First-principles data

compound; symmetry; system; functional; remark; result; expt.
Sc5InN6; P-3m1; neutral Sc vacancy (site 3 of 3), 48-atom cell; DFT-HSE06; -; "calculated widest gap near the Fermi level 1.416 eV; calculated gap between filled and empty levels 0.000 eV; largest spin moment on one atom 0.147 μB"; -
AlGaN2; Pca21; (100) surface, 5.5 Å film; HSE06@PBE; -; electron affinity 3.15 eV; -
Ag2InSn; P21/m; (010) surface, 9.8 Å film; DFT-r2SCAN; doubtful: it includes the strain energy of another functional's geometry; surface energy 0.47 J/m2; -
SnSi2; Imm2; (010) surface, 6.2 Å film, hydrogen-capped; HSE06@PBE; -; electron affinity 3.45 eV; -
PbGe5; P2_1; -; DFT-PBEsol; -; formation energy 0.18 eV/atom; -
MgCd2S3; Pmn21; (100) surface, 8.2 Å film; WC; doubtful: it includes the strain energy of another functional's geometry; surface energy 0.52 J/m2; -
Li2HfF6; P-31m; (10-10) surface, 17.2 Å film; DFT-r2SCAN; -; ionization potential 9.29 eV; -
Al2PSb; R3m; (11-20) surface, 8.3 Å film; PBE0@PBE; -; calculated band gap 2.20 eV; -
periclase (MgO); -; (001) surface, 10.4 Å film; SevenNet-l3i5+D3(BJ) (machine-learned potential); -; surface energy 1.36 J/m2; surface energy = 1.15 J/m² (single crystal, (001) face, 298 K, in air, cleavage)
AgCl; P63mc; (10-10) surface, 7.3 Å film; RPBE+D3; -; ionization potential 6.10 eV; AgCl (Fm-3m): ionisation energy = 6 eV (photoemission threshold)
Ga2Al3P2As3; Imm2; -; r2SCAN+D3(BJ); -; calculated band gap 1.69 eV; -
LiPt; P-6m2; (11-20) surface, 4.1 Å film; DFT-PBE; -; "mean distance to the nearest neighbour 2.654 Å; distance between the film's outermost nuclei 3.271 Å; shortest distance between two atoms 2.578 Å"; -
Zn2SeTe; Pm; Te-site Br (site 1 of 3), 1 in 6; DFT-PBEsol; -; "lattice constant a 7.209 Å; lattice constant b 4.150 Å; lattice constant c 10.14 Å; mean distance from the doped site to its 4 nearest neighbours 2.683 Å; change in volume per atom 0.860 %"; -
La2GaAlO6; R-3; -; DFT (LDA); doubtful; hole mass (harmonic mean over directions) 1.224 m_e; -
NbSiC2; P3m1; Nb-site Zr (site 2 of 3), 1 in 9; DFT-PBEsol; -; density of states within about 0.4 eV of the Fermi level 0.350 states/eV per atom; -
Sn2GeSe6; R-3; -; DFT-HSE06; -; calculated smallest direct gap 1.104 eV; -
Si2CGe; Pm; -; DFT-r2SCAN; -; density of states within about 0.4 eV of the Fermi level 0.055 states/eV per atom; -
ZnRh2O4; Fd-3m; neutral Rh-on-Zn antisite, 56-atom cell; DFT-HSE06; -; "calculated widest gap near the Fermi level 2.434 eV; calculated gap between filled and empty levels 2.434 eV; net spin moment of the cell 3 μB; largest spin moment on one atom 2.154 μB"; undoped ZnRh2O4 (spinel, Fd-3m): band gap = 2.2 eV (approximate)
GaAl4As3Sb2; Cm; neutral Al self-interstitial, 30-atom cell; DFT-PBE; doubtful; "net spin moment of the cell 0.029 μB; largest spin moment on one atom 0.001 μB"; -
SiGeN2O; Cc; -; WC; doubtful: it includes the strain energy of another functional's geometry; energy of mixing from Ge2N2O and Si2N2O in the Cmc21 structure 1.107 meV/atom; -
ZrSSe; P-6m2; Se-site Cl, 1 in 8; DFT (LDA); doubtful: it includes the strain energy of another functional's geometry; substitution energy -1.47 eV; -
CaI2; Pnnm; (001) surface, 13.7 Å film; DFT-PBEsol; -; ionization potential 6.09 eV; -
MgSnAs2; R3m; -; PET-OMat-S (machine-learned potential); -; volume 28.7 Å³/atom; -
Ruddlesden–Popper Li2SrNb2O7; Cmcm; O-site F (site 1 of 4), 1 in 14; DFT-PBEsol; -; "lattice constant a 17.76 Å; lattice constant b 5.640 Å; lattice constant c 5.620 Å; mean distance from the doped site to its 3 nearest neighbours 2.143 Å; change in volume per atom 0.754 %"; -
Sn3Ge3Si2; Fmm2; -; DFT-PBEsol; -; "density of states within about 0.4 eV of the Fermi level 0.049 states/eV per atom; highest zone-centre vibration of the computed cell 353.0 cm⁻¹; energy of mixing from Ge3Si and Sn3Si in the P-4m2 structure 23.85 meV/atom"; -
Hf3Zr2S9Se; Cm; 2D form, 2 layers; PET-OMat-S+D3(BJ) (machine-learned potential); -; cleavage energy 0.42 J/m2; -
Ga3AlN4; Pm; neutral N vacancy (site 3 of 4), 32-atom cell, from the pure elements; PBE+D3; doubtful: it includes the strain energy of another functional's geometry; formation energy 4.29 eV; -
Ca2WMoO8; C2; O-site N (site 1 of 4), 12.5% N; PBE0@PBE; doubtful; calculated widest gap near the Fermi level 2.664 eV; -
KRbAl2Ge2O8; P3; -; MACE-MPA-0 (machine-learned potential); doubtful: the cell is unstable against strain in DFT; bulk modulus 56 GPa; -
P-AuBr; -; 2D form, 2 layers; DFT (LDA); -; electron affinity 3.98 eV; -
HfZrSe3Te; Pm; Zr-site Nb, 1 in 4; r2SCAN+D3(BJ); -; "lattice constant a 6.405 Å; lattice constant b 3.777 Å; lattice constant c 6.534 Å; mean distance from the doped site to its 6 nearest neighbours 2.654 Å; change in volume per atom -2.250 %"; -
CdZnO2; Pmc2_1; (010) surface, 12.0 Å film; DFT-PBEsol; -; calculated smallest direct gap 0.437 eV; -